Calculated properties

Task: estimate the r2SCAN meta-GGA result for HfZr3Sb2P2 (space group Cm).
Answer: average DOS within approximately ±0.4 eV of the Fermi level 0.292 states/eV per atom

Q: What does r2SCAN+D3(BJ) give for the point defect Li$_\text{Si}$ in CdI2-type silicon(IV) sulfide (space group P$\bar{3}$m1, trigonal) (substituted fraction x = 1/9)?
A: The energy of substitution is 2.58 eV.

Task: estimate the PET-MAD-S 1.6 (machine-learned potential) result for orthorhombic PbSn$_3$Ti$_{12}$ (space group Imm2, orthorhombic).
Answer: formation energy -0.28 eV per atom

Q: What does DFT (PBEsol) give for rhombohedral Al$_3$PtRu$_4$Ti$_2$(11$\bar{2}$0) (space group R3m, rhombohedral) (6.4 Å thick)?
A: The work function is 4.75 eV.

Task: estimate the HSE06 hybrid DFT result for monoclinic CuGaV$_2$(010) (space group P2$_1$/m, monoclinic) (7.8 Å thick) (remark: doubtful: it includes the strain energy of another functional's geometry).
Answer: specific surface energy 2.06 J m⁻²

Q: What does DFT (PBEsol) give for the point defect Bi$_\text{Se}$ (site 7 of 7) in a sheet of ordered SnS$_{0.25}$Se$_{1.75}$ (substituted fraction x = 1/21) (remark: doubtful)?
A: The energy of substitution is 1.56 eV.

Task: estimate the HSE06 hybrid DFT result for the (010) surface of Li3AlGa2O6 (space group Cm) (9.2 Å film).
Answer: electron affinity (EA) 3.46 eV

Task: estimate the DFT-LDA result for InAlSe3 (space group R3m).
Answer: bulk modulus B 38 GPa

Q: What does HSE06 hybrid DFT give for the point defect H$_\text{i}^{0}$ in orthorhombic Cd$_2$Hg$_2$STe$_3$ (space group Pmm2, orthorhombic) (32-atom supercell, referenced to the pure elements) (remark: doubtful: it includes the strain energy of another functional's geometry)?
A: The E$_f$ is 1.06 eV.

Task: estimate the DFT (PBEsol) result for orthorhombic CdPb$_3$S$_4$(100) (space group Imm2, orthorhombic) (4.1 Å thick).
Answer: VBM depth below vacuum 4.98 eV

Task: estimate the HSEsol result for TiV5Mn4 (space group P4/mmm).
Answer: calculated band gap 0.00 eV

Q: What does r2SCAN meta-GGA give for a neutral Be vacancy in K4BeAs2 (space group R-3m) (49-atom cell, from the pure elements)?
A: The E$_f$ is 1.45 eV.

Task: estimate the r2SCAN meta-GGA result for the point defect O$_\text{i}^{0}$ in diamond (carbon) (periodic cell with 54 atoms).
Answer: calculated maximum gap around the Fermi energy 4.183 eV and calculated ε(lowest unoccupied) − ε(highest occupied) 4.183 eV
In the lab, undoped C (diamond II, Fd-3m) shows a band gap of 5.47 eV.

Q: What does DFT (PBEsol) give for hexagonal MgRh$_2$(10$\bar{1}$0) (space group P6$_3$/mmc, hexagonal) (4.4 Å thick)?
A: The work function is 4.19 eV.

Task: estimate the DFT (PBEsol) result for tetragonal Ag$_5$La$_2$LiY$_4$ (space group I4/mmm, tetragonal).
Answer: cell volume per atom 24.2 Å³/atom

Q: What does MACE-MPA-0 (machine-learned potential) give for monoclinic Al$_4$As$_8$GaIn$_3$ (space group Pm, monoclinic)?
A: The formation energy is -0.35 eV per atom.

Q: What does r2SCAN+SOC give for trigonal HfInNTi(10$\bar{1}$0) (space group P$\bar{3}$m1, trigonal) (8.2 Å thick)?
A: The work function is 3.87 eV.

Q: What does r2SCAN+SOC give for the point defect Si$_\text{Sn}$ (site 3 of 3) in monoclinic ordered Sn$_{0.1875}$Ge$_{0.8125}$ (space group Cm, monoclinic) (substituted fraction x = 1/6) (remark: doubtful: it includes the strain energy of another functional's geometry)?
A: The energy of substitution is -0.05 eV.

Q: What does HSE06 hybrid DFT give for a neutral Nb-on-Rh antisite in ScNbRuRh (space group F-43m) (32-atom cell)?
A: The average DOS within approximately ±0.4 eV of the Fermi level is 0.548 states/eV per atom.

Task: estimate the PBEsol+DMFT result for trigonal Ga$_2$Mn$_2$Si(0001) (space group P$\bar{3}$m1, trigonal) (5.0 Å thick).
Answer: highest long-lived on-site d-electron moment in the paramagnetic (PM) phase 2.890 Bohr magnetons and largest instantaneous d-electron local moment 3.188 Bohr magnetons

Q: What does SevenNet-0 (machine-learned potential) give for monoclinic BiLaO$_2$Te (space group P2$_1$/m, monoclinic)?
A: The θ$_D$^el is 206.4 K.

Task: estimate the LAK result for hexagonal AgBaBi(11$\bar{2}$0) (space group P6$_3$/mmc, hexagonal) (9.8 Å thick).
Answer: calculated band gap 0.41 eV

Q: What does r2SCAN meta-GGA give for trigonal Co$_2$Fe$_7$ (space group P$\bar{3}$m1, trigonal)?
A: The average DOS within approximately ±0.2 eV of the Fermi level is 0.392 states/eV per atom, the spin polarization near the Fermi level is -36.53 %, the G$_{VRH}$ is 99.61 GPa, the Young's modulus (Voigt–Reuss–Hill average) is 255.6 GPa, the single-crystal elastic constant C11 is 337.6 GPa and the single-crystal elastic constant C12 is 133.7 GPa.

Q: What does DFT (PBEsol) give for Sr4AuGa (space group P4/mmm)?
A: The single-crystal elastic constant C33 is 28.14 GPa, the single-crystal elastic constant C44 is 11.61 GPa, the Poisson's ratio (Voigt–Reuss–Hill average) is 0.256, the longitudinal wave velocity of the polycrystalline aggregate is 2.874 km/s, the transverse acoustic velocity v$_T$ in polycrystalline form is 1.645 km/s and the θ$_D$^el is 166.1 K.

Task: estimate the r2SCAN+SOC result for a neutral Li interstitial in Ba2MgP2 (space group Ibam) (30-atom cell, from the pure elements) (remark: doubtful: it includes the strain energy of another functional's geometry).
Answer: E$_f$ 0.64 eV

Q: What does DFT (PBEsol) give for the point defect Va$_\text{As}^{0}$ in tetragonal As$_2$In$_4$NP (space group P$\bar{4}$2m, tetragonal) (periodic cell with 32 atoms)?
A: The average DOS within approximately ±0.4 eV of the Fermi level is 0.240 states/eV per atom.

Q: What does r2SCAN meta-GGA give for monoclinic AuPd$_6$Sb$_2$ (space group C2/m, monoclinic)?
A: The lattice constant a is 8.789 angstrom, the b lattice parameter is 4.080 angstrom and the c-axis length is 8.535 angstrom.

Task: estimate the PET-OMat-S (machine-learned potential) result for the point defect Pd$_\text{Au}$ in tetragonal Au$_2$CuTi (space group P4/mmm, tetragonal) (substituted fraction x = 1/16).
Answer: energy of substitution -0.24 eV

Task: estimate the r2SCAN+SOC result for tetragonal Hf$_2$NTaTi (space group P4/mmm, tetragonal).
Answer: average DOS within approximately ±0.4 eV of the Fermi level 0.651 states/eV per atom

Task: estimate the r2SCAN meta-GGA result for a neutral Mg interstitial in RbMg4Bi3 (space group P4/mmm) (32-atom cell, from the pure elements) (remark: doubtful).
Answer: E$_f$ 1.44 eV

Task: estimate the HSE06 hybrid DFT result for tetragonal AlBN$_2$(100) (space group P$\bar{4}$m2, tetragonal) (4.2 Å thick).
Answer: calculated lowest direct bandgap 2.420 eV

Q: What does TPSS give for monoclinic Ga$_3$In$_2$N$_7$Sc$_2$ (space group Cm, monoclinic)?
A: The electron effective mass is 0.17 mₑ.